First-principles data

ωB97X-D3(BJ) gives Ga(CH3)3 + GeH2 → Ga(GeH2CH3)(CH3)2 (insertion, gas phase) a Ga–C bond distance (reacting bond, first reactant) of 1.97 Å, a BO_Mayer(Ga–C) of the reacting bond in reactant 1 of 1.03 and a q_Hirshfeld(Ga) in the first reactant of 0.52 e.